Computed values

According to DFT-PBE, a two-dimensional (2D) nanosheet of TiMoTe₂Se₂ has a CBM depth below vacuum of 4.98 eV.
According to optB86b-vdW, a two-dimensional (2D) nanosheet of tetragonal barium tin tetrafluoride (N = 2 layers) has a CBM depth below vacuum of 2.32 eV.
According to PBE0@PBE, a two-dimensional (2D) nanosheet of monoclinic hafnium trisulphide (HfS₃) (P2₁/m) (N = 2 layers) has a CBM depth below vacuum of 4.12 eV.
According to HSE06@PBE, an alpha-PbO2-type germanium(IV) oxide(100) slab (t_film = 4.3 Å) has a CBM depth below vacuum of 5.51 eV.
According to DFT-r2SCAN, an α-silver gallate(112̄0) slab (t_film = 6.0 Å) has a CBM depth below vacuum of 4.31 eV.
At the DFT-PBEsol level, a rhombohedral MgPbO₃(112̄0) slab (R3c) (t_film = 10.8 Å) shows a CBM depth below vacuum of 6.09 eV.
According to HSE06@PBE, the (110) surface of HfSnS4 (Imma) (10.2 Å film) has a CBM depth below vacuum of 4.86 eV.
At the DFT-r2SCAN level, a trigonal Ga₅AlN₆(101̄0) slab (P31m) (t_film = 9.6 Å) shows a CBM depth below vacuum of 3.83 eV.
At the PBE+D2 level, an ilmenite-type lithium metaniobate(0001) slab (R3̄) (t_film = 4.7 Å) shows a CBM depth below vacuum of 2.48 eV. As measured, LiNbO3 (R3c) has an electron affinity of 1.5 eV.
According to DFT-PBEsol, a rhombohedral ScInO₃(0001) slab (R3̄) (t_film = 19.4 Å) has a CBM depth below vacuum of 3.38 eV.
At the DFT (LDA) level, the (010) surface of BiAuO3 (Ama2) (13.2 Å film) shows a CBM depth below vacuum of 4.99 eV.
At the DFT (LDA) level, an ilmenite-type magnesium metagermanate(112̄0) slab (R3̄) (t_film = 5.0 Å) shows a CBM depth below vacuum of 4.51 eV.
According to DFT-PBE, a rhombohedral ZnSnPAs(112̄0) slab (R3m) (t_film = 8.3 Å) has a CBM depth below vacuum of 4.53 eV.
According to RPBE+D3(BJ), a sheet of Sb2Se3 (Pnma) (1 layer) has a CBM depth below vacuum of 4.39 eV. In experiments on Sb2Se3 (Pnma), the electron affinity is 4.15 eV.
According to r²SCAN+rVV10, a sheet of 1T-SnSe2 (P-3m1) (5 layers) has a CBM depth below vacuum of 5.37 eV. Measurements on SnSe2 (P-3m1) find an electron affinity of 5.18 eV (n-type).
According to DFT (LDA), a two-dimensional (2D) nanosheet of monoclinic germanium monophosphide (GeP) (C2/m) (N = 2 layers) has a CBM depth below vacuum of 4.49 eV.
According to rSCAN, a hexagonal-diamond germanium(101̄0) slab (H-capped slab of thickness 10.4 Å) has a CBM depth below vacuum of 3.57 eV.
According to DFT (LDA), the (111) surface of cubic thallium hexachlorostannate (Tl₂SnCl₆) (Fm3̄m) (t_film = 11.9 Å) has a CBM depth below vacuum of 5.38 eV.
According to DFT-PBE, the (010) surface of TiVO4 (Pc) (4.6 Å film) has a CBM depth below vacuum of 4.98 eV.
At the DFT-PBEsol level, a trigonal Mg₂ZnO₃(101̄0) slab (P3̄m1) (t_film = 5.2 Å) shows a CBM depth below vacuum of 4.26 eV.
According to HSE06@PBE, a two-dimensional (2D) nanosheet of triclinic Re₃S₄Cl (P1̄) (N = 2 layers) has a CBM depth below vacuum of 5.01 eV.
According to DFT-PBE, the (112̄0) surface of rhombohedral calcium carbodiimide (CaCN₂) (R3̄m) (t_film = 5.6 Å) has a CBM depth below vacuum of 1.71 eV.
At the r²SCAN+D4 level, the (001) surface of low cristobalite (silicon(IV) oxide) (t_film = 8.9 Å) shows a CBM depth below vacuum of 4.30 eV. Experimentally, SiO2 (amorphous) has an electron affinity of 0.9 eV (300 K, approximate).
At the r²SCAN+D3(BJ) level, a sheet of HfSSe (P21/m) (3 layers) shows a CBM depth below vacuum of 5.04 eV.
According to DFT (LDA), a sheet of WMoS2Se2 (Cm) (3 layers) has a CBM depth below vacuum of 4.33 eV.
According to DFT-r2SCAN, a tetragonal In₂AlAs₃(100) slab (I4̄m2) (t_film = 4.2 Å) has a CBM depth below vacuum of 3.54 eV.
At the HSE06@PBE level, the (11-20) surface of wurtzite CdS (P63mc) (8.4 Å film) shows a CBM depth below vacuum of 4.11 eV. In the lab, CdS (P63mc) shows an electron affinity of 4.5 eV (n-type).
At the HSE06@PBE level, a rhombohedral Li₂TaSbO₆(112̄0) slab (R3̄) (t_film = 5.2 Å) shows a CBM depth below vacuum of 3.73 eV.
At the DFT-PBE level, a trigonal YScInN₃(112̄0) slab (P3m1) (t_film = 6.7 Å) shows a CBM depth below vacuum of 2.91 eV.
At the DFT-PBEsol level, the (010) surface of Ta2O5 (Pmmn) (19.5 Å film) shows a CBM depth below vacuum of 4.71 eV. In experiments on Ta2O5 (phase not stated), the electron affinity is 3.3 eV.
At the DFT (LDA) level, an orthorhombic perovskite strontium hafnium oxide(001) slab (Pnma) (t_film = 11.5 Å) shows a CBM depth below vacuum of 2.40 eV.
According to r²SCAN+rVV10, a monoclinic Al₄P₂AsSb(010) slab (Cm) (t_film = 8.1 Å) has a CBM depth below vacuum of 4.24 eV.